## ordered In<sub>0.5</sub>Al<sub>0.5</sub>P<sub>0.25</sub>As<sub>0.75</sub> (space group #156), neutral phosphorus on the indium site (site 2 of 2), vs. pure elements, 32 atoms/cell
AM05 results
remark: doubtful: it includes the strain energy of another functional's geometry
formation energy: 1.73 eV

## Nb5 P1 Si2 (space group #69), neutral phosphorus on the silicon site, vs. pure elements, 32 atoms/cell
PBEsol results
formation energy: -0.50 eV

## Nb1 O10 V1 W2 (space group #99), neutral vanadium on the tungsten site, vs. pure elements, 28 atoms/cell
r2SCAN+D3(BJ) results
remark: doubtful: it includes the strain energy of another functional's geometry
formation energy: -1.54 eV

## Al1 Pd6 Ta1 (space group #123), neutral interstitial oxygen atom, vs. pure elements, 32 atoms/cell
PBEsol results
formation energy: 0.16 eV

## Ir1 Ru7 Si8 (space group #69), neutral iridium on the silicon site (next to 1 Ir, 7 Ru and 6 Si), vs. pure elements, 32 atoms/cell
r2SCAN+SOC results
remark: doubtful: it includes the strain energy of another functional's geometry
formation energy: 2.66 eV

## Ga3 Ge2 Y3 Zn1 (space group #157), neutral interstitial oxygen atom, vs. pure elements, 27 atoms/cell
PBEsol results
formation energy: -3.04 eV

## C3 Mo1 Si1 Ti1 (space group #156), neutral carbon on the molybdenum site (site 1 of 2), vs. pure elements, 48 atoms/cell
HSE06 results
remark: doubtful: it includes the strain energy of another functional's geometry
formation energy: 1.54 eV

## Al2 O3 (space group #8), neutral oxygen vacancy defect (2-fold site), in the oxygen-rich limit, using a cell of 30 atoms
r²SCAN results
formation energy: 6.03 eV

## Ag1 Ca1 La1 Se3 (space group #63), neutral selenium on the silver site, vs. pure elements, 36 atoms/cell
r2SCAN+D3(BJ)-ATM results
remark: doubtful: it includes the strain energy of another functional's geometry
formation energy: 1.62 eV

## Pd2 Te3 (space group #166), neutral palladium self-interstitial, in the palladium-rich limit, using a cell of 35 atoms
HSE06 results
remark: doubtful: it includes the strain energy of another functional's geometry
formation energy: -0.78 eV

## ordered PtS<sub>1.5</sub>Se<sub>0.5</sub> (space group #6), neutral sulfur vacancy defect (site 2 of 3), vs. pure elements, 24 atoms/cell
r2SCAN+D3(BJ) results
formation energy: 2.19 eV

## Ti2WAl (space group P4/mmm), neutral Al-on-W antisite, 32-atom cell, from the pure elements
PET-OMat-S (machine-learned potential) results
formation energy: -0.68 eV